Computed values

Calculations on ordered Ga<sub>0.75</sub>Al<sub>0.25</sub>P<sub>0.75</sub>As<sub>0.25</sub> (space group Cm, No. 8) with PBE yield a directionally averaged hole effective mass (harmonic mean) of 0.191 m0.
With PBE, we obtain for ordered Cd<sub>0.5</sub>Zn<sub>0.5</sub>WO<sub>4</sub> (space group P2, No. 3) (-1.2% axial strain in the [100] direction) an electron band mass of 1.67 m0.
With PBE+D3(BJ), we obtain for ordered W<sub>0.5</sub>Mo<sub>0.5</sub>S<sub>2</sub> (space group Pm, No. 6) (biaxially strained by +0.75% in the (001) plane) a lattice parameter a of 5.507 Å, a lattice parameter b of 3.179 Å, a unit cell dimension c of 6.263 Å, a crystallographic density D<sub>x</sub> of 6.464 g/cm^3, a mean nearest-neighbour distance of 2.406 Å and a min. Mo–1NN distance of 2.406 Å.
With MACE-MPA-0 (machine-learned potential), we obtain for ordered Hg<sub>0.5</sub>Cd<sub>0.5</sub>Se (space group P3m1, No. 156) an average volume per atom of 31 Å3/atom.
Calculations on ordered ZnSnP<sub>1.5</sub>As<sub>0.5</sub> (space group C2, No. 5) (+2% equibiaxial strain in (010), other strain components zero) with PBE (remark: doubtful: the gap is so narrow that the bands may be inverted) yield a directionally averaged hole effective mass (harmonic mean) of 0.210 m0.
Calculations on ZrNb<sub>3</sub>Si<sub>4</sub> (space group Pmm2, No. 25) with PBE (remark: doubtful: it includes the strain energy of another functional's geometry) yield a formation energy per atom of -0.4 eV atom⁻¹.
Calculations on Ti<sub>8</sub>CN<sub>7</sub> (space group Cmmm, No. 65) with r2SCAN yield a lattice parameter a of 6.010 Å, a lattice parameter b of 12.03 Å, a unit cell dimension c of 4.250 Å, a crystallographic density D<sub>x</sub> of 5.330 g/cm^3, a mean nearest-neighbour distance of 2.117 Å and a min. Ti–1NN distance of 2.107 Å.
With SevenNet-l3i5 (machine-learned potential), we obtain for Bh CoPt (space group P-6m2, No. 187) a c<sub>44</sub> of 59.29 GPa.
Calculations on antifluorite lithium telluride (space group Fm-3m, No. 225) (+2.25% axial strain in the [001] direction) with rSCAN yield a strain energy of 1.433 meV per atom and an applied uniaxial stress (σ > 0 for tension) of 0.918 GPa.
With MACE-MPA-0+D3(BJ) (machine-learned potential), we obtain for ZnSiO<sub>3</sub> (zinc metasilicate) (space group R3m, No. 160) a c<sub>44</sub> of 31.24 GPa and a Hill-averaged Poisson ratio of 0.283.
With rVV10, we obtain for ordered W<sub>0.25</sub>Mo<sub>0.75</sub>O<sub>3</sub> (space group Pm, No. 6) (uniaxial [100] strain of +1.5%, laterally clamped) an electron band mass of 1.13 m0.
With PBEsol, we obtain for ordered Sn<sub>0.5</sub>Ge<sub>0.5</sub>O<sub>2</sub> (space group Cmmm, No. 65) (biaxially strained by +1.5% in the (010) plane) (remark: doubtful: the gap is so narrow that the bands may be inverted) an electron band mass of 0.13 m0.
Calculations on Li<sub>7</sub>AgO<sub>4</sub> (space group P-43m, No. 215) (lattice parameters set to NaLi<sub>7</sub>O<sub>4</sub> values) with PBE+D3(BJ) yield a directionally averaged hole effective mass (harmonic mean) of 1.803 m0.
Calculations on Fe2AsBr (space group No. 187) (P = 10 GPa) with rev-vdW-DF2 yield an average DOS within approximately ±0.2 eV of the Fermi level of 0.928 states/eV per atom, a Fermi velocity averaged over the Fermi surface of 2.149 10⁵ m/s, a spin polarization P close to the Fermi level of -38.42 % and a largest single-site spin moment (m<sub>max</sub>) of 1.701 μ_B.
Calculations on MgSiO<sub>3</sub> (magnesium metasilicate) (space group C2/m, No. 12) (biaxially strained by +1.5% in the (001) plane) with PBEsol yield a longest center-to-vertex distance in the Mg coordination polyhedron of 2.288 Å and an ε<sub>zz</sub> (z normal to the (001) plane) of -0.528 %.
With PET-OMAD-S (machine-learned potential), we obtain for Ag<sub>2</sub>Hg (space group I4/mmm, No. 139) a minimum optical phonon frequency ω<sub>min</sub> at the Γ point (imaginary modes negative) of 59.86 1/cm.